Calculated properties

r2SCAN+rVV10 predicts that RuCp2 adsorbed on Ru(0001), with a quarter layer of O in hcp hollows (2×2) (non-dissociative adsorption, θ = 0.99 nm⁻²) has a Bader net charge on the adsorbed molecule or its fragments of 0.11 e and a change in surface work function due to the adsorbate of -1.18 eV.